Calculated properties

r2SCAN+rVV10 gives a ZrO2(101) [P42/nmc]/Ir(111) [Fm-3m] stack (remark: this method missed its lab check) a static permittivity of the film's bulk crystal along the normal of 49.9 and an electronic permittivity of the film's bulk crystal along the normal of 5.11.

DFT-r2SCAN gives a-HfO2 with a crystalline Ag3Au metal gate (remark: a learned potential made the glass; this method failed its lab check) an effective work function of 4.662 eV.

r2SCAN+rVV10 with HSE06 band edges predicts that GeTe(11-20) [R3m] deposited on BaGeF6(01-12) [R-3m] has a valence offset (film less substrate) of 5.78 eV and a conduction offset (film less substrate) of -2.07 eV.

r2SCAN+rVV10 gives a K3OI(110) [Pm-3m]/CaCN2(01-12) [R-3m] stack a work of separation of 0.25 J/m², a shortest distance across of 3.07 Å and an interface dipole of -0.63 eV.

r2SCAN+rVV10 gives a Ti2O3(01-12) [R-3c]/Si3Ge(112) [P-4m2] [diamond structure (110)] stack (remark: this method failed a lab check: work of separation) a work of separation of 1.37 J/m².

r2SCAN+rVV10 gives a Mo2C(010) [Pbcn]/Cu2ZnGeSe4(101) [I-42m] stack a shortest distance across of 2.45 Å and an interface dipole of -0.58 eV.

r2SCAN+rVV10 with HSE06 band edges gives P42/mnm SnO2(100) on Fd-3m ZnAl2O4(110) a valence offset (film less substrate) of -0.56 eV and a conduction offset (film less substrate) of -3.75 eV.

r2SCAN+rVV10 predicts that I41/amd TiO2(112) on monolayer WS2 (remark: carriers leaked into the film; it rests on a soft mode; an idealized interface; this method failed its lab check) has an inverse interface capacitance with relaxed ions of 14.1 m²/F and an added equivalent oxide thickness with relaxed ions of 4.9 Å.

DFT-r2SCAN predicts that VPt2 on 3C-SiC(110) has an interface energy of 1.10 J/m².

DFT-r2SCAN predicts that a-HfSiO4 with a crystalline Mo3ZrC4 metal gate, with 4.5 O/nm² at the interface (remark: a learned potential made the glass) has a work function of the parted electrode of 4.985 eV.

DFT-r2SCAN gives a VNi2/c-BN(110) Schottky junction an interface energy of 3.46 J/m².

r2SCAN+rVV10 with HSE06 band edges predicts that Ta2Se3(10-1) [P21/m] on a Sm2O2S(0001) [P-3m1] substrate (remark: this method failed a lab check: a barrier's change between two metals on one substrate; 4f levels left out) has an electron barrier of 1.48 eV and a hole barrier of 2.45 eV.

r2SCAN+rVV10 gives MgSiAs2(001) [I-42d] deposited on AlGaAs2(001) [P-4m2] [zincblende (100)], coincidence cell 3 (remark: not checked against measurements) a valence offset (film less substrate) of -0.07 eV and a conduction offset (film less substrate) of 0.01 eV.

r2SCAN+rVV10 gives a ScTaO4(010) [P2/c]/ZnSiO3(110) [C2/c] stack a work of separation of 1.10 J/m², a shortest distance across of 1.93 Å and an interface dipole of -0.91 eV.

DFT-r2SCAN gives the interface between a-Ta0.6La0.4O1.8N0.2 and Si (remark: a learned potential made the glass; this method failed its lab check) an insulator density of 7.011 g/cm³ and an insulator's optical permittivity of 4.185.

r2SCAN+rVV10 gives single-layer ZrSe3 supported on Ru(10-11) (remark: the sheet didn't stay whole) a unrelaxed work of separation of 2.316 J/m², a spacing of 2.014 Å, a work function of the contact of 5.082 eV and a change of vacuum level on adding the sheet of -0.201 eV.